Relaxed structures from a DFT study of Y on Ga's site at the threading screw (c-type) dislocation in GaN (P63mc)

They can include metastable forms and reference structures, such as a clean host or a free molecule. Learned potentials proposed many of the starting structures, and made any amorphous part.

The defect in the dipole's cell (Ga335N336Y), relaxed in r2SCAN:
672
Lattice="17.5781 -19.2567 2.5678 20.6375 19.2567 -2.5087 0 0 10.3674" pbc="T T T"
N 15.385 13.301 -1.39
N 16.974 10.528 -1.34
N 23.315 10.564 -1.303
N 24.899 13.328 -1.29
N 20.142 10.551 -1.242
N 18.553 13.313 -1.186
N 21.727 13.324 -1.157
N 23.301 16.092 -0.985
Ga 13.75 8.695 -0.922
Ga 26.522 8.73 -0.888
N 20.133 16.084 -0.936
Ga 15.352 11.444 -0.806
Ga 15.344 5.946 -0.661
Ga 24.918 5.993 -0.678
Ga 16.944 8.696 -0.685
Ga 23.329 8.73 -0.667
Ga 24.927 11.476 -0.731
Ga 20.137 8.716 -0.598
Ga 18.54 11.459 -0.617
Ga 21.734 11.47 -0.595
Ga 16.948 14.217 -0.572
Ga 18.542 5.96 -0.51
Ga 21.732 5.978 -0.513
Ga 20.134 14.212 -0.453
Ga 23.326 14.221 -0.505
Ga 16.953 3.211 -0.329
Ga 20.143 3.223 -0.279
Ga 23.322 3.244 -0.345
N 4.252 3.241 -0.249
Ga 18.54 16.962 -0.226
Ga 21.717 16.966 -0.216
Ga 12.198 0.46 0.019
Ga 15.384 0.465 -0.01
Ga 18.567 0.469 0.002
Ga 21.738 0.481 0.011
Ga 24.881 0.513 -0.011
N 32.814 3.214 0.013
N 7.497 3.227 0.059
N 9.265 0.387 0.234
Ga 2.636 2.289 0.235
Ga 23.387 -2.264 0.381
Ga 5.83 2.285 0.354
Ga 34.47 2.276 0.396
N 28.313 -3.17 0.474
Ga 13.825 -2.284 0.48
N 9.052 5.945 0.501
N 31.23 5.965 0.478
Ga 26.594 -2.241 0.615
N 29.58 3.208 0.645
Ga 31.254 2.246 0.654
N 10.618 8.697 0.692
N 29.657 8.731 0.736
Ga 24.982 -5.02 0.779
N 8.95 -3.146 0.776
N 10.74 3.211 0.806
N 7.432 -5.925 0.92
Ga 12.244 -5.023 0.907
Ga 10.635 -2.244 0.937
Ga 9.052 2.383 0.872
Ga 7.393 5.028 0.872
Ga 32.872 5.02 0.857
N 28.065 5.965 0.93
N 12.222 5.941 0.969
N 13.793 8.694 1.034
Ga 10.651 -7.77 1.141
Ga 26.566 -7.785 1.079
Ga 8.984 7.774 1.147
N 26.487 8.732 1.068
N 15.397 11.432 1.145
Ga 28.165 -4.995 1.178
N 24.901 11.496 1.224
N 5.818 -3.165 1.317
N 26.49 3.179 1.337
Ga 29.713 5.021 1.314
N 15.372 5.917 1.295
N 24.901 5.959 1.277
N 16.967 8.681 1.268
N 23.314 8.722 1.287
N 18.556 11.465 1.337
Ga 29.746 -7.785 1.435
Ga 9.065 -4.985 1.363
N 31.445 -3.129 1.382
N 13.8 3.134 1.435
Ga 10.583 5.021 1.389
N 18.552 5.93 1.444
N 21.729 5.948 1.441
N 20.139 8.706 1.355
N 21.728 11.481 1.358
N 16.988 14.233 1.381
N 23.313 14.252 1.449
Ga 7.479 -7.77 1.498
N 34.544 -3.158 1.542
Ga 12.164 7.783 1.533
Ga 28.116 7.803 1.545
N 20.144 14.238 1.501
Ga 29.771 -2.17 1.643
N 16.972 3.163 1.628
N 23.33 3.184 1.612
Ga 13.759 10.533 1.64
N 7.165 -0.372 1.664
N 28.252 0.363 1.727
N 20.152 3.177 1.676
Ga 26.525 10.566 1.716
N 18.562 17 1.727
N 21.722 17.004 1.738
Ga 5.879 -5.032 1.786
Ga 31.358 -5.036 1.759
N 4.168 -0.391 1.809
Ga 28.124 2.304 1.842
Ga 26.528 5.061 1.813
Ga 15.348 7.779 1.835
Ga 24.93 7.813 1.847
Ga 15.395 13.242 1.839
Ga 7.401 -2.254 1.89
N 1.03 -0.408 1.861
N 32.897 -0.353 1.89
N 36.079 -0.405 1.935
N 15.413 0.393 1.946
Ga 13.752 5.024 1.865
Ga 16.956 10.52 1.89
Ga 23.335 10.56 1.927
Ga 24.932 13.318 1.938
N 12.251 0.288 1.974
N 18.587 0.417 1.958
N 21.773 0.424 1.968
N 24.976 0.414 1.953
Ga 18.547 7.786 1.995
Ga 21.739 7.805 2
Ga 20.142 10.546 1.989
Ga 18.549 13.288 2.046
N 29.547 -0.26 2.079
Ga 12.23 2.217 2.051
Ga 16.95 5.039 2.094
Ga 23.337 5.061 2.082
Ga 21.738 13.302 2.073
Ga 4.256 -2.28 2.192
Ga 32.953 -2.263 2.229
N 2.622 2.352 2.191
Ga 20.146 5.049 2.16
Ga 23.329 16.057 2.242
N 15.407 -16.018 2.313
N 18.616 -16.02 2.255
N 17.015 -2.338 2.275
N 20.206 -2.327 2.258
N 23.409 -2.322 2.337
Ga 8.807 0.342 2.309
Ga 15.38 2.286 2.314
Ga 24.937 2.315 2.279
N 5.806 2.378 2.304
Ga 20.139 16.043 2.291
N 13.836 -2.362 2.431
Ga 18.563 2.298 2.394
Ga 21.75 2.308 2.393
N 34.452 2.358 2.355
N 17.005 -13.285 2.506
N 20.214 -13.284 2.511
N 18.612 -5.072 2.482
N 21.81 -5.065 2.529
N 18.609 -10.547 2.606
N 17.01 -7.813 2.629
N 20.212 -7.807 2.614
N 15.418 -5.081 2.582
N 26.648 -2.345 2.586
Ga 2.607 0.463 2.594
Ga 5.72 0.472 2.586
N 31.235 2.438 2.642
N 13.791 -13.29 2.659
N 23.426 -13.291 2.691
N 15.403 -10.552 2.685
N 21.815 -10.547 2.683
N 25.008 -5.054 2.733
Ga 17.005 -0.454 2.697
Ga 20.181 -0.446 2.699
Ga 23.369 -0.431 2.727
Ga 26.576 -0.429 2.747
Ga 34.5 0.46 2.702
Ga 37.665 0.457 2.677
Ga 31.38 0.56 2.7
Ga 17.021 -16.97 2.809
N 13.812 -7.816 2.795
N 23.412 -7.803 2.752
Ga 13.845 -0.461 2.751
N 8.966 2.269 2.828
N 7.421 5.056 2.825
N 32.85 5.085 2.812
N 25.015 -10.554 2.914
N 12.2 -10.538 2.911
N 12.232 -5.091 2.859
N 10.68 -2.422 2.897
N 26.6 -7.802 3.033
Ga 18.613 -3.202 2.974
Ga 21.798 -3.192 3.008
Ga 4.205 3.211 2.978
Ga 15.422 -14.221 3.131
Ga 18.61 -14.219 3.063
Ga 21.794 -14.221 3.148
N 10.61 -7.771 3.098
N 28.204 -5.064 3.138
Ga 15.443 -3.211 3.064
Ga 10.719 -0.536 3.106
N 9.027 7.759 3.104
Ga 17.017 -11.469 3.239
Ga 20.202 -11.466 3.24
Ga 17.026 -5.962 3.202
Ga 20.206 -5.953 3.179
Ga 24.994 -3.17 3.176
Ga 32.879 3.206 3.236
Ga 15.43 -8.72 3.342
Ga 18.613 -8.712 3.255
Ga 21.795 -8.709 3.32
Ga 23.388 -5.945 3.306
N 9.011 -4.992 3.324
Ga 7.378 3.175 3.271
N 29.633 5.039 3.274
Ga 13.828 -11.47 3.39
Ga 23.383 -11.47 3.401
N 29.785 -7.805 3.391
Ga 13.853 -5.975 3.383
Ga 12.303 -3.241 3.363
N 10.627 4.967 3.35
Ga 24.972 -8.715 3.535
N 7.435 -7.755 3.455
N 12.204 7.748 3.49
N 28.069 7.799 3.501
Ga 12.239 -8.705 3.57
Ga 26.556 -5.954 3.597
N 29.907 -2.456 3.578
N 13.792 10.524 3.597
Ga 10.651 -11.467 3.682
Ga 10.656 -5.934 3.726
N 31.418 -5.1 3.69
N 5.847 -4.981 3.744
Ga 28.173 -3.239 3.717
Ga 8.977 5.918 3.724
Ga 31.291 5.948 3.703
N 26.49 10.566 3.671
N 7.432 -2.172 3.848
N 27.949 2.275 3.792
N 13.797 4.983 3.822
N 26.458 5.053 3.767
N 15.379 7.759 3.791
N 24.896 7.807 3.801
N 16.974 10.524 3.841
N 15.412 13.281 3.773
Ga 9.065 -8.695 3.901
Ga 28.148 -8.721 3.86
Ga 29.63 3.219 3.884
N 18.558 7.774 3.947
Ga 10.567 8.687 3.917
N 20.143 10.551 3.942
N 23.315 10.564 3.881
N 24.899 13.328 3.894
Ga 29.737 -5.982 4.035
Ga 9.082 -3.166 3.981
N 12.242 2.175 3.996
Ga 10.565 3.134 3.998
N 16.968 5.009 4.049
N 23.304 5.041 4.035
N 21.727 7.795 3.953
Ga 29.703 8.721 3.963
N 18.552 13.313 4.002
N 21.726 13.324 4.027
Ga 7.48 -5.931 4.147
N 4.26 -2.233 4.147
N 20.141 5.025 4.113
N 33.005 -2.251 4.166
Ga 29.737 -0.655 4.176
N 24.869 2.285 4.23
Ga 12.154 5.926 4.196
Ga 28.106 5.976 4.159
N 20.127 16.084 4.246
N 23.299 16.092 4.198
N 15.383 2.245 4.268
N 18.558 2.264 4.348
N 21.725 2.275 4.346
Ga 13.75 8.692 4.262
Ga 26.522 8.73 4.296
Ga 31.405 -3.297 4.43
Ga 15.354 11.441 4.383
Ga 5.9 -3.177 4.542
N 2.649 0.502 4.546
N 5.851 0.534 4.518
Ga 15.344 5.945 4.522
Ga 24.918 5.993 4.505
Ga 16.945 8.695 4.498
Ga 23.329 8.73 4.517
Ga 24.927 11.476 4.453
N 31.329 0.432 4.648
N 37.681 0.496 4.631
Ga 26.493 3.269 4.564
Ga 20.137 8.716 4.586
Ga 18.539 11.457 4.566
Ga 21.733 11.47 4.589
Ga 16.938 14.205 4.621
N 13.776 -0.51 4.707
N 16.975 -0.492 4.652
N 20.154 -0.483 4.653
N 23.307 -0.478 4.679
N 26.39 -0.479 4.705
N 34.511 0.496 4.654
Ga 13.743 3.197 4.658
Ga 18.542 5.959 4.673
Ga 21.731 5.978 4.671
Ga 20.133 14.212 4.731
Ga 23.326 14.221 4.679
N 17.011 -16.913 4.766
Ga 34.545 -3.229 4.767
Ga 23.32 3.246 4.838
N 18.594 -3.228 4.929
Ga 7.508 -0.405 4.903
Ga 27.983 0.542 4.912
N 4.25 3.239 4.935
Ga 16.952 3.211 4.855
Ga 20.141 3.224 4.904
N 18.606 -14.173 5.017
N 15.39 -3.233 5.021
N 21.792 -3.225 4.964
Ga 4.261 -0.45 5.043
Ga 18.533 16.959 4.963
Ga 21.713 16.965 4.967
N 15.408 -14.174 5.086
N 21.802 -14.168 5.101
N 20.207 -5.966 5.133
N 24.991 -3.223 5.133
Ga 1.063 -0.46 5.09
Ga 32.909 -0.482 5.098
N 10.465 -0.407 5.087
N 17.007 -11.44 5.192
N 20.208 -11.439 5.193
N 18.608 -8.704 5.208
N 17.003 -5.968 5.156
Ga 36.095 -0.47 5.161
Ga 12.197 0.46 5.202
Ga 15.383 0.466 5.174
Ga 18.564 0.47 5.186
Ga 21.732 0.484 5.195
Ga 24.87 0.518 5.172
N 7.495 3.224 5.242
N 32.811 3.214 5.197
N 13.805 -11.44 5.345
N 15.404 -8.705 5.296
N 21.811 -8.707 5.274
N 13.795 -5.964 5.339
N 23.411 -5.968 5.262
N 12.167 -3.207 5.326
N 23.408 -11.453 5.355
N 9.264 0.385 5.417
Ga 2.635 2.288 5.419
Ga 15.425 -16.051 5.541
Ga 18.606 -16.048 5.483
N 12.199 -8.701 5.527
N 25.009 -8.724 5.49
Ga 17.003 -2.285 5.505
Ga 20.186 -2.279 5.485
Ga 5.828 2.283 5.538
N 10.608 -11.461 5.639
N 26.606 -5.965 5.556
Ga 23.364 -2.265 5.558
Ga 34.465 2.269 5.578
Ga 17.015 -13.299 5.735
Ga 20.196 -13.296 5.741
N 10.591 -5.935 5.685
Ga 18.607 -5.036 5.712
N 28.194 -3.182 5.663
Ga 13.824 -2.284 5.664
N 9.048 5.936 5.683
N 31.231 5.966 5.661
Ga 18.608 -10.544 5.836
N 28.188 -8.741 5.817
Ga 20.202 -7.789 5.844
Ga 15.424 -5.039 5.813
Ga 21.791 -5.031 5.758
Ga 26.519 -2.236 5.789
Ga 31.251 2.238 5.84
N 29.582 3.21 5.831
Ga 13.835 -13.298 5.885
Ga 23.376 -13.305 5.917
Ga 15.424 -10.546 5.915
Ga 21.792 -10.545 5.912
N 9.021 -8.698 5.858
Ga 17.017 -7.792 5.859
N 10.607 8.675 5.873
N 29.657 8.731 5.92
Ga 13.832 -7.791 6.025
Ga 23.385 -7.79 5.98
N 29.762 -5.977 5.979
Ga 24.968 -5.022 5.959
N 8.949 -3.146 5.96
N 10.739 3.207 5.99
Ga 32.872 5.018 6.039
Ga 24.975 -10.56 6.141
Ga 12.239 -10.544 6.138
N 7.432 -5.925 6.103
Ga 12.243 -5.023 6.091
Ga 10.635 -2.244 6.121
Ga 9.05 2.38 6.055
Ga 7.39 5.023 6.056
N 28.065 5.966 6.113
N 12.22 5.934 6.152
N 13.792 8.678 6.217
Ga 10.651 -7.77 6.325
Ga 26.559 -7.793 6.256
Ga 8.975 7.761 6.331
N 26.487 8.732 6.251
N 15.41 11.389 6.335
Ga 28.131 -5.012 6.366
N 31.375 -3.175 6.386
N 24.902 11.496 6.408
Ga 9.064 -4.985 6.547
N 5.817 -3.165 6.501
N 26.482 3.189 6.519
Ga 29.714 5.023 6.498
N 15.372 5.912 6.479
N 24.899 5.962 6.46
N 16.972 8.667 6.451
N 20.14 8.705 6.539
N 23.313 8.723 6.47
N 18.557 11.462 6.52
N 21.728 11.48 6.542
Ga 29.727 -7.814 6.623
Ga 29.677 -2.172 6.623
N 13.8 3.132 6.619
Ga 10.581 5.016 6.572
N 18.554 5.925 6.627
N 21.729 5.948 6.625
N 16.963 14.223 6.578
N 23.312 14.252 6.633
Ga 7.479 -7.77 6.682
N 34.541 -3.173 6.719
Ga 12.16 7.775 6.715
Ga 28.116 7.804 6.728
N 20.14 14.236 6.684
Ga 31.326 -5.097 6.814
N 7.164 -0.372 6.848
N 16.971 3.161 6.812
N 23.328 3.186 6.795
Ga 13.754 10.515 6.82
N 28.245 0.397 6.887
N 20.152 3.177 6.86
Ga 26.525 10.566 6.9
N 18.581 16.997 6.914
N 21.729 17.003 6.92
Ga 5.879 -5.031 6.97
N 1.028 -0.409 7.045
N 4.167 -0.391 6.993
Ga 28.117 2.321 7.022
Ga 13.751 5.021 7.049
Ga 26.525 5.066 6.998
Ga 15.349 7.772 7.019
Ga 24.93 7.815 7.031
Ga 15.371 13.198 7.013
Ga 7.4 -2.253 7.074
N 32.89 -0.352 7.058
N 36.074 -0.409 7.12
N 29.577 -0.188 7.139
N 15.412 0.392 7.129
N 18.586 0.417 7.142
N 24.972 0.42 7.136
Ga 16.966 10.501 7.075
Ga 23.336 10.561 7.111
Ga 24.932 13.318 7.122
N 12.25 0.287 7.158
N 21.77 0.426 7.152
Ga 12.229 2.216 7.236
Ga 18.551 7.78 7.179
Ga 21.739 7.805 7.184
Ga 20.144 10.546 7.172
Ga 18.542 13.286 7.227
Ga 32.942 -2.27 7.339
Ga 16.95 5.037 7.278
Ga 20.146 5.047 7.344
Ga 23.336 5.062 7.266
Ga 21.736 13.301 7.256
N 18.614 -16.021 7.439
Ga 4.255 -2.28 7.375
N 20.195 -2.326 7.441
N 2.622 2.352 7.375
Ga 23.333 16.056 7.425
N 15.403 -16.023 7.497
N 17.011 -2.338 7.459
N 23.379 -2.321 7.517
Ga 8.806 0.342 7.493
Ga 15.38 2.285 7.498
Ga 24.935 2.319 7.464
N 5.806 2.379 7.487
N 34.451 2.351 7.537
Ga 20.149 16.04 7.476
N 13.835 -2.363 7.615
Ga 18.562 2.298 7.578
Ga 21.749 2.309 7.577
N 17.004 -13.287 7.689
N 20.213 -13.285 7.695
N 18.608 -5.072 7.666
N 21.802 -5.065 7.713
N 13.791 -13.291 7.842
N 18.608 -10.549 7.79
N 17.008 -7.814 7.813
N 20.208 -7.809 7.798
N 15.416 -5.081 7.766
N 26.554 -2.333 7.758
Ga 2.606 0.463 7.778
Ga 5.719 0.473 7.77
N 31.241 2.447 7.837
N 23.424 -13.294 7.874
N 15.403 -10.553 7.869
N 21.813 -10.549 7.866
N 23.405 -7.807 7.935
N 24.99 -5.057 7.916
Ga 13.845 -0.461 7.934
Ga 17.003 -0.455 7.881
Ga 20.179 -0.446 7.883
Ga 23.366 -0.431 7.908
Ga 26.573 -0.422 7.937
Ga 34.495 0.45 7.893
Ga 37.663 0.456 7.861
Ga 31.398 0.572 7.887
Ga 17.02 -16.971 7.993
N 13.811 -7.816 7.978
N 12.231 -5.092 8.043
N 8.965 2.269 8.011
N 7.421 5.057 8.01
N 32.853 5.089 7.995
N 25.01 -10.561 8.097
N 12.2 -10.538 8.095
N 10.68 -2.422 8.081
Ga 18.608 -14.22 8.246
N 26.586 -7.817 8.213
Ga 15.441 -3.212 8.249
Ga 18.608 -3.203 8.159
Ga 21.783 -3.192 8.194
Ga 4.204 3.212 8.162
Ga 15.42 -14.224 8.314
Ga 21.792 -14.223 8.332
N 10.61 -7.772 8.282
N 28.165 -5.084 8.323
Ga 10.718 -0.536 8.29
N 9.029 7.763 8.29
Ga 17.016 -11.47 8.422
Ga 20.2 -11.467 8.424
Ga 18.611 -8.714 8.439
Ga 17.024 -5.963 8.386
Ga 20.201 -5.955 8.363
Ga 24.945 -3.174 8.367
Ga 32.885 3.212 8.419
Ga 15.429 -8.721 8.525
Ga 21.79 -8.712 8.504
Ga 23.376 -5.95 8.49
N 9.011 -4.992 8.507
Ga 12.302 -3.242 8.547
N 29.653 -2.408 8.494
Ga 7.378 3.177 8.455
N 10.627 4.968 8.534
N 29.634 5.042 8.458
Ga 13.827 -11.47 8.573
Ga 23.379 -11.474 8.585
N 29.751 -7.87 8.576
N 7.435 -7.754 8.639
Ga 13.852 -5.975 8.566
Ga 24.961 -8.723 8.718
N 31.393 -5.332 8.705
N 12.204 7.749 8.674
N 28.069 7.799 8.685
Ga 12.239 -8.705 8.754
Ga 26.53 -5.973 8.785
Ga 28.042 -3.237 8.834
N 13.793 10.526 8.778
Ga 10.651 -11.467 8.866
Ga 10.656 -5.934 8.91
N 5.847 -4.981 8.928
Ga 8.979 5.921 8.909
Ga 31.292 5.949 8.887
N 26.49 10.566 8.855
N 7.433 -2.172 9.032
N 27.95 2.281 8.976
N 13.796 4.983 9.006
N 26.458 5.055 8.952
N 15.378 7.761 8.975
N 24.895 7.808 8.985
Ga 28.121 -8.752 9.051
Ga 9.065 -8.695 9.085
Ga 29.633 3.22 9.064
N 18.557 7.775 9.132
N 21.727 7.795 9.137
Ga 10.572 8.695 9.104
Ga 29.703 8.721 9.147
Ga 29.707 -6.052 9.186
Ga 9.082 -3.166 9.164
Ga 29.657 -0.649 9.19
N 12.242 2.174 9.18
Ga 10.565 3.134 9.182
N 16.968 5.009 9.233
N 23.305 5.04 9.219
Ga 7.48 -5.931 9.331
N 4.262 -2.232 9.33
N 33.086 -2.193 9.288
N 20.141 5.024 9.297
Ga 28.107 5.976 9.342
N 24.872 2.283 9.415
Ga 12.154 5.928 9.38
N 15.383 2.245 9.452
N 18.559 2.263 9.532
N 21.727 2.274 9.531
Y 31.237 -3.344 9.583
Ga 5.902 -3.177 9.726
N 2.651 0.503 9.73
N 5.852 0.535 9.702
Ga 26.498 3.268 9.748
N 16.977 -0.492 9.835
N 20.159 -0.484 9.837
N 31.305 0.379 9.828
N 34.516 0.511 9.845
N 37.683 0.497 9.814
Ga 13.743 3.197 9.842
N 17.01 -16.914 9.949
Ga 34.552 -3.214 9.949
N 13.777 -0.51 9.89
N 23.317 -0.48 9.862
N 26.411 -0.476 9.9
N 18.6 -3.228 10.114
Ga 7.509 -0.404 10.086
Ga 28.007 0.54 10.113
N 18.606 -14.173 10.2
N 15.393 -3.233 10.205
N 21.808 -3.223 10.152
Ga 4.262 -0.45 10.226
N 15.408 -14.175 10.269
N 21.802 -14.167 10.285
N 17.005 -5.967 10.34
N 20.212 -5.965 10.317
N 25.031 -3.217 10.331
Ga 1.064 -0.46 10.273
Ga 32.921 -0.486 10.283
Ga 36.097 -0.469 10.343
N 10.466 -0.407 10.27
N 17.007 -11.44 10.376
N 20.209 -11.438 10.377
N 18.61 -8.703 10.392
N 23.42 -5.965 10.447
N 23.41 -11.451 10.539
N 13.806 -11.439 10.528
N 15.405 -8.704 10.479
N 21.814 -8.705 10.459
N 13.796 -5.963 10.523
N 12.168 -3.207 10.51
Ga 15.423 -16.054 10.723
Ga 18.606 -16.048 10.667
N 12.199 -8.701 10.711
N 25.015 -8.72 10.675
N 26.625 -5.958 10.746
Ga 17.007 -2.285 10.688
Ga 20.195 -2.28 10.67
N 10.608 -11.46 10.823
Ga 17.015 -13.299 10.919
Ga 20.196 -13.295 10.925
N 10.592 -5.935 10.869
Ga 18.61 -5.035 10.896
Ga 21.798 -5.03 10.942
Ga 18.608 -10.543 11.02
N 9.021 -8.698 11.041
N 28.196 -8.729 11.01
Ga 17.018 -7.791 11.043
Ga 20.204 -7.788 11.028
Ga 15.426 -5.039 10.996
Ga 13.837 -13.296 11.069
Ga 23.377 -13.304 11.101
Ga 15.425 -10.545 11.099
Ga 21.793 -10.544 11.096
Ga 13.833 -7.791 11.209
Ga 23.389 -7.788 11.165
N 29.816 -5.933 11.161
Ga 24.977 -10.556 11.326
Ga 12.239 -10.543 11.322
